Calculated properties

amorphous Al₂O₃ surface with an OH density of 7.2 nm⁻², reaction O-H* + MoO2Cl2 → O-MoO2Cl* + HCl at a full inhibitor layer of trichloro(propyl)silane (bound by Si(nPr)Cl3 + H* → SiC3H7Cl2* + HCl; 2.7 per nm²), less one molecule per cell,, 1.11 nm² cell | r2SCAN+rVV10 (remark: one patch of a glass that a learned potential made; the slab has a lower form) | reacting H-Cl distance at the transition state 1.78 Å | reacting Mo-O distance at the transition state 1.97 Å | reacting O-H distance at the transition state 1.05 Å | reacting Mo-Cl distance at the transition state 2.69 Å
amorphous SiO2 with 4.1 OH per nm², reaction O-H* + MoCl5 → O-MoCl4* + HCl at a full inhibitor layer of benzotriazole (bound by benzotriazole + OH* → C6H4N3* + H2O; 2.1 per nm²), less one molecule per cell,, 1.45 nm² cell | r2SCAN+rVV10 (remark: one patch of a glass that a learned potential made; the reference layer relaxed to a lower form; the slab has a lower form) | reacting H-Cl distance at the transition state 1.47 Å | reacting Mo-O distance at the transition state 2.04 Å | reacting O-H distance at the transition state (shortest of 3) 1.03 Å | reacting O-H distance at the transition state (longest of 3) 1.45 Å | reacting Mo-Cl distance at the transition state 2.65 Å
amorphous TiO₂ surface with an OH density of 4.1 nm⁻², reaction O-H* + HfCl4 → O-HfCl3* + HCl at a full inhibitor layer of 3-hexyne (bound by hexyne + H* → C6H11*; 2.7 per nm²), less one molecule per cell,, 1.46 nm² cell | r2SCAN+rVV10 (remark: an unconfirmed saddle; one patch of a glass that a learned potential made) | reacting H-Cl distance at the transition state 1.45 Å | reacting Hf-O distance at the transition state 2.12 Å | reacting O-H distance at the transition state 1.34 Å | reacting Hf-Cl distance at the transition state 2.77 Å